Computed values

Formula	Case	Method	Remark	Initial-state Si 2p core-level shift (CLS) in binding energy vs. pristine bulk, mean over 2 atoms 1.9 Å from the defect centre [eV]	Si 2p binding energy shift relative to defect-free bulk in the initial-state approximation (single atom 2.6 Å from the defect centre) [eV]	Si 2p binding energy shift relative to defect-free bulk in the initial-state approximation (single atom 2.7 Å from the defect centre) [eV]	Initial-state Si 2p core-level shift (CLS) in binding energy vs. pristine bulk, mean over 2 atoms 3.0 Å from the defect centre [eV]	Si 2p binding energy shift relative to defect-free bulk in the initial-state approximation (single atom 3.2 Å from the defect centre) [eV]	Si 2p binding energy shift relative to defect-free bulk in the initial-state approximation (single atom 3.3 Å from the defect centre) [eV]
c-silicon	interstitial N atom next to an interstitial H atom (Nᵢ–Hᵢ), charge state 0	r2SCAN	such values missed their lab check; one k-point can split like atoms by about 0.3 eV; the frozen core may make Si's shifts 10 to 20% too large	-0.05	-0.17	-0.18	0.12	-0.21	-0.21